First-principles data

compound  system  functional  remark  result
reaction Al(CH3CH(CH2)CH3)2(Cp)* → Al(CH3CH(CH2)CH3)2* + (Cp)* on Al-terminated θ-CuAl2(001)  -  rev-vdW-DF2  this method missed its lab check; an earlier saddle may be higher; no saddle was found on the path  ΔE_max of the proposed path vs. adsorbed reactant 0.03 eV; apparent activation energy along the proposed path, relative to the reactant in the gas phase -1.23 eV
bare Mo(110) surface  tricarbonyl(trimethylenemethane)ruthenium adsorbed on a full inhibitor layer of pyridine (bound by pyridine → C5H4N* + ½ H2; 4.6 per nm²), 1.54 nm² cell  optB88-vdW//r2SCAN+rVV10  not checked against measurements  adsorption energy of the intact molecule, negative when bound -0.62 eV